Computed values

Compound & Case & Theory & Remark & Harmonic frequency [cm^-1] \\
\hline
α-cristobalite SiO$_{2}$(101) surface with 4.9 single silanol groups per nm² & band of the torsion of OH bonded to Si (mixed with the C-O stretch of O bonded to Al and C; Al-O stretch of O bonded to Al and C; the higher in wavenumber of 2 such; one mode per cell) at the reacting site after the step O-SiMe3* + AlMe2(OiPr) → O-AlMe(OiPr)* + SiMe4 (earlier: SiMe3(NMe2) binds at O-H and loses NMe2 as HNMe2), supercell cross-section 1.6 nm² & PBEsol & such values missed their lab check in r2SCAN+rVV10; the product may have lower forms & 1063 \\